Formula  Space group  Case  Theory  Remark  Result  measured
benitoite-type BaSi4O9  -  -  MS1  -  theoretical widest gap near the Fermi level 5.123 eV; theoretical gap between filled and empty levels 5.123 eV  -
tetragonal InAgMg2Te4  I-42m  Si replacing In, 1 out of 4  GGA-PBEsol  -  theoretical widest gap near the Fermi level 0.784 eV; theoretical gap between filled and empty levels 0.000 eV  -
monoclinic silver metavanadate  C2/c  -  r²SCAN0  doubtful: this method may have relaxed the cell to another structure than the given one  theoretical widest gap near the Fermi level 4.481 eV; theoretical gap between filled and empty levels 4.481 eV  -
rhombohedral LaGaO3  R-3c  Nd substituting for La, 1 in 6  HSE  doubtful  theoretical widest gap near the Fermi level 5.264 eV  undoped LaGaO3 (orthorhombic perovskite, Pnma): band gap = 4.4 eV
galena (lead(II) sulfide)  -  -  rVV10  -  theoretical widest gap near the Fermi level 0.436 eV; theoretical gap between filled and empty levels 0.436 eV  band gap = 0.4 eV (298 K)
Cd6HgTe7  R3m  neutral Cd vacancy (site 6 of 6), 42-atom cell  r²SCAN+D4  -  theoretical widest gap near the Fermi level 0.638 eV; theoretical gap between filled and empty levels 0.000 eV  -
rhombohedral potassium metaborate  R-3c  Si replacing B, 1 out of 12  HSE  -  theoretical widest gap near the Fermi level 3.656 eV; theoretical gap between filled and empty levels 1.793 eV; net spin moment of the cell 1 μB; largest spin moment on one atom 0.064 μB  -
ZrTi2Sn2S10  P3m1  neutral O interstitial, 45-atom cell  HSEsol+SOC  -  theoretical widest gap near the Fermi level 0.903 eV; theoretical gap between filled and empty levels 0.903 eV  -
Ba3Er2O5Cl2  I4/mmm  -  HSE  -  theoretical widest gap near the Fermi level 4.815 eV; theoretical gap between filled and empty levels 4.815 eV; largest spin moment on one atom 2.955 μB  -
NaCl-type magnesium selenide  -  Ta replacing Mg, 1 out of 27  LDA  doubtful: the moment doesn't fit the electron count, so bands are partly filled on this k-mesh  theoretical widest gap near the Fermi level 1.433 eV; theoretical gap between filled and empty levels 0.000 eV  undoped MgSe (zinc blende, F-43m): band gap = 4.05 eV (300 K)
Ge2Si9C  Cm  Ga substituting for Si (site 3 of 5), 1 in 36  HSE  doubtful: the k-points may have missed a band edge, or a crossing of bands  theoretical widest gap near the Fermi level 0.816 eV  -
triclinic SnCd6Si5P9As3  P1  pair in the far arrangement  GGA-PBEsol  -  theoretical widest gap near the Fermi level 1.195 eV; theoretical gap between filled and empty levels 1.195 eV  -
Hf2Zr2TiS10  Cm  neutral Hf-on-Zr antisite (site 2 of 2), 30-atom cell  M06-2X  -  theoretical widest gap near the Fermi level 3.869 eV; theoretical gap between filled and empty levels 3.869 eV  -
monoclinic MoWSTe3  Cm  Sb replacing Te (site 1 of 3), 1 out of 12  r²SCAN+rVV10  doubtful: the moment doesn't fit the electron count, so bands are partly filled on this k-mesh  theoretical widest gap near the Fermi level 0.329 eV; theoretical gap between filled and empty levels 0.000 eV  -
trigonal thallium aluminum molybdate  P-3m1  neutral interstitial Ar atom, periodic cell with 36 atoms  HSE  -  theoretical widest gap near the Fermi level 5.269 eV; theoretical gap between filled and empty levels 5.269 eV  -
Hg2ZnS3  C2  -  r²SCAN+D3(BJ)  -  theoretical widest gap near the Fermi level 1.852 eV; theoretical gap between filled and empty levels 1.852 eV  -